Computed values

Sr5SnSe6 in C2/m, (010) surface, 19.6 Å film by TM -> electron affinity 1.79 eV
As in #164, sheet, 1 layer by r2SCAN+D3(BJ) -> electron affinity 3.72 eV
SrGeF, (11-20) film, about 8 Å thick (on the ordered crystal's own axes), with Pb for the outermost Ge by GGA-PBEsol -> electron affinity 3.17 eV
GdScO3 in #11, (001)-oriented surface, 12.0 Å film by HSE -> electron affinity 1.59 eV
Ag2SO3 in #14, (001)-oriented surface, 14.1 Å film by HSE12 -> electron affinity 2.81 eV
Sc2S2BrI in Pmm2, sheet, 2 layers by r2SCAN+D3(BJ) (remark: doubtful) -> electron affinity 4.36 eV
Al2O3 in #194, (10-10)-oriented surface, 5.2 Å film by HSE -> electron affinity 2.80 eV; vs experiment: Al2O3 (phase not stated): electron affinity = 1 eV
MgSn2Sb2 in #36, (100)-oriented surface, 4.7 Å film by r²SCAN -> electron affinity 3.81 eV
Mg2ZrO4 in #12, (010)-oriented surface, 5.0 Å film by MVS -> electron affinity 2.75 eV
TlInF3 in #12, (110)-oriented surface, 12.5 Å film by r2SCAN+SOC -> electron affinity 3.27 eV
SrZnOTe in Cmc21, (100) surface, 8.5 Å film by GGA-PBEsol -> electron affinity 2.67 eV
GeS2 in #43, (100)-oriented surface, 6.4 Å film by r²SCAN -> electron affinity 4.18 eV